Simulation summary

## Ir(111) (clean surface), Cl atom (in Cl2Si; bonded to Si, and to Ir of the surface) of reacted SiHCl3 (split into Cl2Si (on Ir), H (on Ir) and Cl (on Ir)), coverage 0.98 per nm²
PBEsol ΔSCF on r2SCAN+rVV10 geometries results
remark: not checked against measurements; other products may be lower
ΔBE(Cl 2p3/2) vs. Cl bonded to Si in SiHCl3(g) (adsorbate-free surface work function Φ added): -2.06 eV